Calculated properties

homogeneous gas reaction in which SiH3I and AlH3 swap ligands to yield SiH4 and AlH2I
functional: CCSD(T)//ωB97X-D3(BJ)
remark: not checked against measurements
ΔHr(T = 298 K): -77.7 kJ/mol

the reaction HCOOH* → COOH* + H* on Mo(321) precovered with 2.4 (Cp) per nm², 1.67 nm² cell
functional: rev-vdW-DF2
remark: this method missed its lab check on clean surfaces' barriers; the layer has a lower arrangement that the search missed; the barrier may be far too high, as the path may not begin at the reactant's lowest pose; the clean surface's cell may differ in width
transition-state energy relative to that on the clean surface, both referenced to the gas phase: 0.46 eV

free-standing (001) slab of monoclinic (P21/c) Hf0.5Zr0.5O2 with 6 cation layers, Hf and Zr in alternate planes, 2×1 cell, bare, doped with 1 Ti for Hf per 53 Å² cell, dopants in the middle layers
functional: PBEsol on r2SCAN+rVV10 geometries
remark: not checked against measurements; its sign can depend on which middle layer the dopants took
doping-induced change in the vacuum-level step (face with the higher undoped vacuum level minus face with the lower): 0.05 eV

tetragonal (P42/nmc) ZrO2 with Sr on 3.12% of the cation sites, compensating vacancies on 1.56% of the O sites and uncompensated vacancies on 1.56% of the O sites, stress-free, one quasi-random Zr31SrO62 cell
functional: DFT-r2SCAN
remark: not checked against measurements
ε∞ (mean): 5.19

ordered Hf0.5Zr0.5O2 (space group No. 7), O vacancy next to Y on the Hf site, polar orthorhombic phase, Hf and Zr in alternate (001) planes, charge 0, spin 1/2, on the O site with 2 Hf and 1 Zr at a mean 2.11 Å, about C1 symmetry, nucleus: Zr with 6 O at 2.03 to 2.22 Å, with the most spin
functional: PBEsol on HSE06 geometries
remark: the isotropic part is numerically unsure by about 3 MHz; the isotropic part lacks core polarization
isotropic ⁹¹Zr HFCC: -86.0 MHz

beta-Si3N4 (space group No. 176), antisite Si on the N sublattice next to B on the Si site, N site type: 3 × Si at mean 1.73 Å, spin polarization 0 μB at q = +2 and 1 μB at q = +1
functional: HISS
remark: such values missed their lab check
vertical emission energy for radiative electron capture at charge state +2: 2.87 eV
vertical defect-to-conduction-band transition energy, initial charge +1: 6.04 eV
vertical emission energy for recombination of a valence band hole with the defect in charge state +1: 0.58 eV
vertical photoionization energy for hole emission from charge state +2: 3.76 eV

the gas-phase dissociation GaH2(SMe)⁺ → GaH2 + SMe⁺ (rearranged)
functional: ωB97M-V//ωB97X-D3(BJ)
remark: not checked against measurements
E_diss at 0 K: 2.53 eV

Zr(C2H5)Br3* → ZrBr3* + C2H5* step on Al-terminated D0₂₃ ZrAl3(110)
functional: rev-vdW-DF2
remark: this method missed its lab check
energy barrier for the surface reaction from the adsorbed initial state: 0.56 eV